We ran PET-OMat-S (machine-learned potential) on Fe3Al2Si (space group P-3m1) and found that its E_f is -0.42 eV per atom.
Experiment gives CoAl3 (phase not stated) a formation enthalpy of -36.4 kcal/mol (298 K). When CoAl3 (space group Cmcm) is calculated with HSE, the E_f is -0.10 eV per atom.
When Ca2Pd3Si (space group R-3m) is calculated with r²SCAN, the atomic volume is 18.2 Å³/atom.
When Ba2PbF6 (space group Immm) (+1.6% biaxial strain in the (010) plane, other dimensions held) is calculated with HSE (remark: without LO-TO splitting), the highest-frequency Γ mode without LO–TO splitting is 296 cm^-1.